First-principles data

amorphous Ga2O3, O atom (bonded to 3 Ga at 1.85 to 1.96 Å), sample 5, generated by quenching, no defect introduced; r²SCAN (remark: such values missed their lab check; a learned potential made the glass); ¹⁷O NMR quadrupolar coupling parameter C_Q 5.03 MHz; ηQ 0.79
zinc blende SiGe [F-43m], Co_Si center, an ordered alloy, charge -2, spin 3/2, about Td symmetry, nucleus: Si with 4 Ge at 2.39 to 2.40 Å, 7.86 Å from the atom with the most spin, mean of 12 alike; PBEsol on HSE06 geometries (remark: the isotropic part lacks core polarization); ²⁹Si isotropic hyperfine coupling constant -2.77 MHz; anisotropic ²⁹Si hyperfine constant b (A∥ = a + 2b) -0.54 MHz
wurtzite AlN [P6_3mc], Li_Al center, charge 0, spin 1, about Cs symmetry, nucleus: Al with 4 N at 1.87 to 1.91 Å, 1.91 Å from the atom with the most spin; DD-PBE0 on HSE06 geometries; aluminum-27 nuclear quadrupole coupling eQV_zz/h 6.17 MHz; spin density integrated over the atom's Voronoi cell 0.000 electrons
monoclinic HfO2, Si_Hf–W_Hf, μ_tot(q = +1) = 1 μB, μ_tot(q = 0) = 2 μB, q = +1 in a metastable atomic configuration; DD-r2SCAN; (1+/0) defect level above the top of the valence band 3.65 eV; (1+/0) defect level below the bottom of the conduction band 2.93 eV
α-cristobalite SiO2(101) surface with 4.9 single silanol groups per nm², Br atom (bonded to Ga; accepting an H bond from O; one of 3 alike) of intact adsorbed GaBr3, 0.61 nm⁻² coverage; r2SCAN on r2SCAN+rVV10 geometries; Bader charge on Br in the ground state -0.51 e; QTAIM charge of Br in the presence of the core hole, including the hole's charge 0.17 e; ΔN_Bader of the adsorbate (core-hole state minus ground state, overestimates charge transfer) 0.09; CLS_max − CLS_min for Br 3d5/2 over like atoms (initial state) 0.30 eV
one N atom replacing one O atom in amorphous Ga-Zn oxide (Ga:Zn atomic ratio 1:1), at EF = E_CBM, against ½N2 and ½O2; HISS (remark: a learned potential made the glass; not checked against measurements, and a related check on crystals missed); std. dev. of formation energy over sites, q = +1 0.46 eV; std. dev. of formation energy over sites, q = -1 0.29 eV
an extra Rh atom in amorphous Zn2SiO4, charge 0, mean over cells; DD-PBE0 on r2SCAN geometries (remark: not checked against measurements; a learned potential made the glass; a lower path may be missing; the glass settles at the lowest site, which raises the barrier); barrier for 10 Å migration out of its deepest site 2.17 eV
amorphous Ga-Zn oxide (Ga:Zn = 1:2), O atom (bonded to 4 Zn; 2.76 Å from the defect) at an O vacancy (charge +2; the missing O was bonded to 1 Ga and 3 Zn; nearest metals Zn at 2.3 Å, Zn at 2.8 Å, Zn at 3.3 Å, Zn at 3.3 Å and Zn at 3.6 Å); r²SCAN (remark: not checked against measurements; a learned potential made the glass; includes a lasting rearrangement of the glass; without the cell's charged background, about 0.2 eV higher per unit of positive charge; with the core hole its sign may differ); O 1s BE shift (initial state only) vs. mean O BE of the defect-free film 0.20 eV; initial-state O 1s core-level binding energy shift relative to the same atom in the defect-free structure 0.39 eV